First-principles data

compound & space group & method & atomic volume [Å3/atom] \\
\hline
W4O11Cl2 & P3m1 & r2SCAN & 20.1 \\